PBEsol run on NiZrTi [I4mm] finished: K0 = 138 GPa